{"formula": "5-layer stack of BN in Ab Bc Ca Ab Ca stacking", "case": "stacking notation starts at the bottom, capitals mark anions", "xc": "rev-vdW-DF2", "remark": "not checked against measurements", "valence-band maximum (VBM) vs. vacuum above the slab [eV]": -5.755, "CB edge position vs. top vacuum level [eV]": -1.772}